Calculated properties

With B2GP-PLYP-D3(BJ)//ωB97X-D3(BJ), we obtain for the gas-phase DEA reaction MoOCl2 + e⁻ → MoOCl + Cl⁻ (remark: not checked against measurements) a thermodynamic threshold energy at 0 K of 0.93 eV. Calculations on the gas-phase dissociative ionization e⁻ + AlMe2(CH2SiMe3) → AlMe(CH2SiMe3) + CH3⁺ + 2 e⁻ with ωB97M-V//ωB97X-D3(BJ) (remark: not checked against measurements) yield a thermodynamic threshold energy at 0 K of 13.39 eV. Calculations on the gas-phase dissociative ionization e⁻ + V(iPr)Cl3 → VCl3 + iPr⁺ + 2 e⁻ with B2GP-PLYP-D3(BJ)//ωB97X-D3(BJ) (remark: not checked against measurements; spin-contaminated) yield a thermodynamic threshold energy at 0 K of 8.87 eV. With B2GP-PLYP-D3(BJ)//ωB97X-D3(BJ), we obtain for the gas-phase dissociative ionization e⁻ + PH2Me → PHMe + H⁺ + 2 e⁻ (remark: not checked against measurements) a thermodynamic threshold energy at 0 K of 16.91 eV. With B2GP-PLYP-D3(BJ)//ωB97X-D3(BJ), we obtain for the gas-phase dissociative ionization e⁻ + Co(EtCp) → Co⁺ + EtCp + 2 e⁻ (remark: not checked against measurements) a thermodynamic threshold energy at 0 K of 10.29 eV. With r²SCAN-D4//ωB97X-D3(BJ), we obtain for the gas-phase dissociative ionization e⁻ + Ag(CNMe) → Ag + CNMe⁺ + 2 e⁻ (CNMe: methyl isocyanide) (remark: not checked against measurements) a thermodynamic threshold energy at 0 K of 11.53 eV. Calculations on the gas-phase dissociative ionization e⁻ + BH3(SMe2) → BH3 + Me2S⁺ + 2 e⁻ with r²SCAN-D4//ωB97X-D3(BJ) (remark: not checked against measurements) yield a thermodynamic threshold energy at 0 K of 9.60 eV. Calculations on I⁺ fragment ion production via e⁻ + C2F3I → C2F3 + I⁺ + 2e⁻ in the gas phase (parent molecule: trifluoroiodoethylene) with B2GP-PLYP-D3(BJ)//ωB97X-D3(BJ) (remark: this method's mean absolute error is over its lab check's limit) yield a thermodynamic threshold energy at 0 K of 13.14 eV.